formula; system; functional; Y-Cl distance (center to ligand) [Å]; Y-O distance [Å]; smallest Cl-Y-Cl angle [degrees]; largest Cl-Y-Cl angle [degrees]; smallest Cl-Y-O angle [degrees]; largest Cl-Y-O angle [degrees]
gaseous YCl3(thf); name: trichloro(tetrahydrofuran)yttrium; ωB97X-D3(BJ); 2.465; 2.261; 116; 120; 97; 98